r2SCAN run on Ti3Hf2S2 (space group P6_3/mmc, hexagonal) finished: ΔEf = -0.91 eV per atom